## interstitial O in amorphous In-Zn oxide (In:Zn = 1:2), at a site where it rests at charge 0 as a peroxide ion, with O bonded to Zn at 1.95 Å, Zn at 2.30 Å, In at 2.31 Å, and O bonded to Zn at 1.93 Å, Zn at 2.11 Å, Zn at 2.41 Å, Fermi level at the conduction band minimum, against ½O2
HISS results
remark: a learned potential made the glass; not checked against measurements, and a related check on crystals missed; a single hole may be bound too weakly; one site in one model
defect formation energy E^f[X^q] for q = -1: -0.30 eV

## fluorine substituting for oxygen in amorphous indium zinc oxide with In:Zn = 1:3, n-type limit (EF at the CBM), ½F2 and ½O2 reservoirs, O site with pre-defect bonds Zn–O 1.93, 2.02, 2.03 Å and In–O 2.11 Å
HSE06 (relaxed in HSE06) results
remark: a learned potential made the glass; not checked against measurements; one site in one model
defect formation energy E^f[X^q] for q = +1: -0.68 eV
defect formation energy E^f[X^q] for q = -1: 0.80 eV